Calculations on a neutral tantalum-site vacancy (4-fold site) in MoTaS3Te [Pm] (24-atom cell, from the pure elements) with r2SCAN+D3(BJ) yield a formation enthalpy of 3.7 eV.
Calculations on a neutral sulfur-site vacancy (site 2 of 2) in TiKS2 [R3m] (28-atom cell, from the pure elements) with HSE06 (remark: doubtful: it includes the strain energy of another functional's geometry) yield a formation enthalpy of 3.0 eV.
Calculations on a neutral tantalum antisite on the vanadium site in VTa3N4 [P-6m2] (32-atom cell, from the pure elements) with HSE06 (remark: doubtful: it includes the strain energy of another functional's geometry) yield a formation enthalpy of -0.5 eV.
With HSE06, we obtain for a neutral Cu-on-Pt antisite in Pt2NiCu5 [Pmmm] (32-atom cell, from the pure elements) (remark: doubtful: it includes the strain energy of another functional's geometry) a formation enthalpy of 0.6 eV.
With HSE06, we obtain for a neutral copper-site vacancy in Al9Cu2Ir [P4/mmm] (48-atom cell, from the pure elements) (remark: doubtful: it includes the strain energy of another functional's geometry) a formation enthalpy of 0.7 eV.
With HSE06, we obtain for a neutral iodine antisite on the palladium site in PdCs2I2Br4 [I4/mmm] (36-atom cell, from the pure elements) (remark: doubtful: it includes the strain energy of another functional's geometry) a formation enthalpy of 3.1 eV.
With LAK, we obtain for a neutral native tin interstitial in Sn2PdZr6 [P31m] (27-atom cell, from the pure elements) (remark: doubtful: it includes the strain energy of another functional's geometry) a formation enthalpy of 2.6 eV.
With PET-OMat-S (machine-learned potential), we obtain for the neutral carbon interstitial in W6NbTa [Cmmm] (32-atom cell, from the pure elements) a formation enthalpy of 1.1 eV.
Calculations on a neutral copper-site vacancy (site 2 of 4) in Cu9AuPt2 [P4/mmm] (48-atom cell, from the pure elements) with r2SCAN+SOC (remark: doubtful: it includes the strain energy of another functional's geometry) yield a formation enthalpy of 1.4 eV.
Calculations on the neutral xenon interstitial in Pt7Rh2La3 [C2/m] (36-atom cell, from the pure elements) with PBEsol yield a formation enthalpy of 7.4 eV.
Calculations on a neutral S vacancy in Sc2TeS [P63/mmc] (32-atom cell, from the pure elements) with r2SCAN yield a formation enthalpy of 5.2 eV.
Calculations on the neutral hydrogen interstitial in La5GeSe4 [I4/m] (30-atom cell, from the pure elements) with PET-MAD-S 1.6 (machine-learned potential) yield a formation enthalpy of -0.2 eV.